## amorphous Ga-Zn-O with Ga:Zn = 5:1, Ga atom (bonded to 4 O; 2.90 Å from the defect) at an O vacancy holding one H (charge -1; as H on metal; the missing O was bonded to 2 Ga and 1 Zn; nearest metals Ga at 1.6 Å, Ga at 1.6 Å, Zn at 2.3 Å, Ga at 2.9 Å and Ga at 3.1 Å)
r²SCAN results
remark: such values missed their lab check; a learned potential made the glass; metals trap two of the electrons
⁷¹Ga quadrupolar coupling constant C_Q: 15.8 MHz
EFG tensor asymmetry: 0.47

## amorphous Ga-Zn-O with Ga:Zn = 2:1, Ga atom (bonded to 4 O; 2.53 Å from the defect) at an O vacancy (charge +2; the missing O was bonded to 3 Ga; nearest metals Ga at 2.5 Å, Ga at 3.3 Å, Zn at 3.3 Å, Zn at 3.4 Å and Ga at 3.5 Å)
r²SCAN results
remark: such values missed their lab check; a learned potential made the glass; includes a lasting rearrangement of the glass
⁷¹Ga quadrupolar coupling constant C_Q: 32.9 MHz
EFG tensor asymmetry: 0.46

## amorphous Ga2O3, Ga atom (bonded to 5 O; 3.93 Å from the defect) at interstitial H (charge -1; as a hydroxyl; nearest metals Ga at 2.5 Å, Ga at 2.5 Å, Ga at 2.7 Å, Ga at 3.2 Å and Ga at 3.2 Å)
r²SCAN results
remark: such values missed their lab check; a learned potential made the glass; metals trap two of the electrons
⁷¹Ga quadrupolar coupling constant C_Q: 9.8 MHz
EFG tensor asymmetry: 0.48

## amorphous Ga-Zn-O with Ga:Zn = 1:1, Ga atom (bonded to 4 O at 1.82 to 1.91 Å) (the higher in coupling of 2 such), quenched structure 3, no defects
r2SCAN with semicore states results
remark: such values missed their lab check; a learned potential made the glass
⁷¹Ga quadrupolar coupling constant C_Q: 18.2 MHz

## amorphous In-Ga-O with In:Ga = 1:2, Ga atom (bonded to 5 O; 3.81 Å from the defect) at an O vacancy holding two H (charge +2; as one H on metal and a hydroxyl; the missing O was bonded to 2 In and 1 Ga; nearest metals Ga at 1.9 Å, In at 2.7 Å, Ga at 3.0 Å, Ga at 3.2 Å and In at 3.4 Å)
LAK on r2SCAN geometries results
remark: such values missed their lab check; a learned potential made the glass
⁷¹Ga quadrupolar coupling constant C_Q: 16.3 MHz

## amorphous In-Ga-O with In:Ga = 1:5, Ga atom (bonded to 5 O; 3.82 Å from the defect) at an O vacancy holding one H (charge +1; as H on metal; the missing O was bonded to 3 Ga; nearest metals Ga at 1.9 Å, Ga at 2.1 Å, Ga at 2.4 Å, Ga at 3.4 Å and Ga at 3.6 Å)
HSE06 on r2SCAN geometries results
remark: such values missed their lab check; a learned potential made the glass; includes a lasting rearrangement of the glass
⁷¹Ga quadrupolar coupling constant C_Q: 12.0 MHz

## amorphous 1:4:1 indium-gallium-zinc oxide, Ga atom (bonded to 5 O; 3.85 Å from the defect) at an O vacancy (charge 0; the missing O was bonded to 2 Ga; nearest metals Ga at 1.7 Å, Ga at 1.7 Å, Zn at 2.7 Å, Ga at 2.9 Å and Zn at 3.1 Å)
HSE06 on r2SCAN geometries results
remark: such values missed their lab check; a learned potential made the glass
⁷¹Ga quadrupolar coupling constant C_Q: 18.9 MHz